Calculated properties

Q: What does HSE06 band edges on the r2SCAN+rVV10 line-up give for a short-circuited Mo(110)/Hf₀.₅Zr₀.₅O₂(001)/Mo(110) capacitor with a polar Pca2_1 film (8 cation planes thick, ordered alloy, at -1% biaxial strain, bcc Mo strained to fit the film, abrupt single-domain model, polarization counted from cubic fluorite) (remark: this method missed its lab check)?
A: The electron Schottky barrier height with polarization pointing away from the interface is 2.34 eV, the electron Schottky barrier height with polarization pointing toward the interface is 2.33 eV, the Φp (P pointing away from the interface) is 3.45 eV and the hole SBH at the interface on the head side of the polarization vector is 3.46 eV.

Q: What does RPBE on r2SCAN+rVV10 geometries give for a shorted capacitor of polar (Pca21) ZrO2 (111) between Pt(111) electrodes (6 cation planes thick, fcc Pt strained to fit the film, abrupt single-domain model, polarization counted from cubic fluorite) (remark: the same calculation in HSE06 missed its lab check)?
A: The electron Schottky barrier height with polarization pointing away from the interface is 2.02 eV, the electron Schottky barrier height with polarization pointing toward the interface is 1.95 eV, the Φp (P pointing away from the interface) is 1.90 eV and the hole SBH at the interface on the head side of the polarization vector is 1.97 eV.